DFT results

crystal, space group, system, functional, remark, result
Li2ZrF6, P-31m, "neutral Li vacancy, 27-atom cell", DFT (PBEsol), -, mean outward shift of the defect site's first shell of neighbours 0.121 Å; largest shift of a host atom 0.141 Å
CuPt-ordered In2AsSb, No. 160, "Sn(In) center (next to 3 As and 1 Sb), 1 out of 14", SevenNet-0 (machine-learned potential), -, substitution energy 0.35 eV
ScAl5N6, No. 146, "neutral V(N) center (site 2 of 4), calculated in a cell of 24 atoms", DFT-LDA, doubtful, net spin moment of the cell 0.421 μB; largest spin moment on one atom 0.110 μB
beta-Ge3N4, No. 176, "(0001) face, 4.6 Å thick film", DFT (PBEsol), -, mean distance to the nearest neighbour 1.789 Å; distance between the film's outermost nuclei 3.846 Å; shortest distance between two atoms 1.731 Å